First-principles data

DFT-HSE06 run on monoclinic hafnium dioxide, Ca-Si pair (Ca_Hf–Si_Hf), charge -1, spin 1/2, about C1 symmetry, nucleus: Hf with 7 O at 2.05 to 2.23 Å, 3.1 Å from the atom with the most spin (remark: this charge is never the stable one; the isotropic part lacks core polarization) finished: A_iso(¹⁷⁷Hf) = -9.29 MHz, ¹⁷⁷Hf dipolar HFC A_dip (A∥ = A_iso + 2A_dip) = -0.46 MHz